Computed values

At the r²SCAN ΔSCF level, a Zr atom (bonded to 7 O at 2.06 to 2.43 Å and 1 N at 2.82 Å; 2.9 Å into the amorphous ZrO2 from the electrode's outer plane) in a stack of TiN(001)–amorphous ZrO2–TiN(001) junction (remark: atoms' shifts narrowly missed their lab check; one small model of the interface; the stack has a lower, rebuilt form; a final state screened by an electron from the metal, up to 1 eV under the poorly screened one; the oxide's binding energies are probably too high) shows an E_B^F(Zr 3d, solid) − E_B^V(Zr 3d, ZrF4 gas) of -8.41 eV.